First-principles data

Within a collision-limit estimate on ωB97M(2)//PBE0-D3(BJ) with Lindemann falloff, the gas-phase reaction Ru(Me-amd)2(CO)2 → Ru(Me-amd)(CO)2 + Me-amd (Me-amd: N,N'-dimethylacetamidinate) (remark: not checked against measurements) is found to have a log10 of the upper-bound rate coefficient in s⁻¹ (300 °C, 100 Pa N2 buffer gas) of -8.6.
the gas-phase reaction NiCl2 → NiCl + Cl was studied in a collision-limit estimate on ωB97M(2)//PBE0-D3(BJ) with Lindemann falloff (remark: not checked against measurements), where its log10 of the upper-bound rate coefficient in s⁻¹ (300 °C, 100 Pa N2 buffer gas) equals -20.5.
Within a collision-limit estimate on r2SCAN-D4//PBE0-D3(BJ) with Lindemann falloff, the gas-phase reaction IrH(CO)4 → IrH(CO)3 + CO (remark: not checked against measurements) is found to have a log10 of the upper-bound rate coefficient in s⁻¹ (300 °C, 100 Pa N2 buffer gas) of 4.2.
the gas-phase reaction CH3CH(CH3)CHC(CH3)CH3 → CH3C(CH3)CHC(CH3)CH3 + H was studied in a collision-limit estimate on ωB97M-V//PBE0-D3(BJ) with Lindemann falloff (remark: not checked against measurements), where its log10 of the upper-bound rate coefficient in s⁻¹ (300 °C, 100 Pa N2 buffer gas) equals -15.1.
Within a collision-limit estimate on r2SCAN-D4//PBE0-D3(BJ) with Lindemann falloff, the gas-phase reaction Cu(P(CH3)3)Cp → Cu(P(CH3)3) + Cp (remark: not checked against measurements) is found to have a log10 of the upper-bound rate coefficient in s⁻¹ (300 °C, 100 Pa N2 buffer gas) of -11.8.
Within a collision-limit estimate on r2SCAN-D4//PBE0-D3(BJ) with Lindemann falloff, the gas-phase reaction Ru(CH2CHCH2)2(cod) → Ru(CH2CHCH2)2 + cod (cod: 1,5-cyclooctadiene) (remark: not checked against measurements; a ground state's spin is unsure) is found to have a log10 of the upper-bound rate coefficient in s⁻¹ (300 °C, 100 Pa N2 buffer gas) of -0.1.
the gas-phase reaction CH3CH(CH3)NCCHNC(CH3)CH3 → CH3C(CH3)NCH + CH3CH(CH3)NC was studied in a collision-limit estimate on ωB97M(2)//PBE0-D3(BJ) with Lindemann falloff (remark: not checked against measurements), where its log10 of the upper-bound rate coefficient in s⁻¹ (300 °C, 100 Pa N2 buffer gas) equals 2.8.
Within a collision-limit estimate on r2SCAN-D4//PBE0-D3(BJ) with Lindemann falloff, the gas-phase reaction Al(CH3)ClI → AlClI + CH3 (remark: not checked against measurements) is found to have a log10 of the upper-bound rate coefficient in s⁻¹ (300 °C, 100 Pa N2 buffer gas) of -11.5.
Within a collision-limit estimate on ωB97M(2)//PBE0-D3(BJ) with Lindemann falloff, the gas-phase reaction Ir(MeCp)(chd) → Ir(MeCp) + chd (chd: 1,3-cyclohexadiene) (remark: not checked against measurements; the products need a change of spin) is found to have a log10 of the upper-bound rate coefficient in s⁻¹ (300 °C, 100 Pa N2 buffer gas) of -24.4.
Within a collision-limit estimate on r2SCAN-D4//PBE0-D3(BJ) with Lindemann falloff, the gas-phase reaction Al(N(CH3)2)2(iPr-amd) → Al(N(CH3)2)(iPr-amd) + N(CH3)2 (iPr-amd: N,N'-diisopropylacetamidinate) (remark: not checked against measurements) is found to have a log10 of the upper-bound rate coefficient in s⁻¹ (300 °C, 100 Pa N2 buffer gas) of -12.8.
the gas-phase reaction IrF6 → IrF5 + F was studied in a collision-limit estimate on ωB97M(2)//PBE0-D3(BJ) with Lindemann falloff (remark: not checked against measurements), where its log10 of the upper-bound rate coefficient in s⁻¹ (300 °C, 100 Pa N2 buffer gas) equals -8.3.
Within a collision-limit estimate on CCSD(T)//PBE0-D3(BJ) with Lindemann falloff, the gas-phase reaction Pt(CH3)3Cp → Pt(CH3)2Cp + CH3 (remark: not checked against measurements) is found to have a log10 of the upper-bound rate coefficient in s⁻¹ (300 °C, 100 Pa N2 buffer gas) of -2.0.
Within a collision-limit estimate on CCSD(T)//PBE0-D3(BJ) with Lindemann falloff, the gas-phase reaction cyclo[CHCHCHCHCHCHCHCH] → cyclo[CCHCHCHCHCHCHCH] + H (remark: not checked against measurements) is found to have a log10 of the upper-bound rate coefficient in s⁻¹ (300 °C, 100 Pa N2 buffer gas) of -19.8.
the gas-phase reaction Mo(CH2CHCHCH2)3 → Mo(CH2CHCHCH2)2 + CH2CHCHCH2 was studied in a collision-limit estimate on CCSD(T)//PBE0-D3(BJ) with Lindemann falloff (remark: not checked against measurements; a ground state's spin is unsure; the products need a change of spin), where its log10 of the upper-bound rate coefficient in s⁻¹ (300 °C, 100 Pa N2 buffer gas) equals 4.5.
the gas-phase reaction RhO2 → RhO + O was studied in a collision-limit estimate on r2SCAN-D4//PBE0-D3(BJ) with Lindemann falloff (remark: not checked against measurements), where its log10 of the upper-bound rate coefficient in s⁻¹ (300 °C, 100 Pa N2 buffer gas) equals -31.0.
Within transition-state theory on ωB97M(2)//PBE0-D3(BJ) with Lindemann falloff, the gas-phase reaction AlH2(EtCp) → AlH + cyclo[C(CH2CH3)CHCH2CHCH] (remark: the same calculation in ωB97M-V missed its lab check on main-group rates; a bond opens before this saddle, over an unknown barrier) is found to have a log10 of the upper-bound rate coefficient in s⁻¹ (300 °C, 100 Pa N2 buffer gas) of -5.8.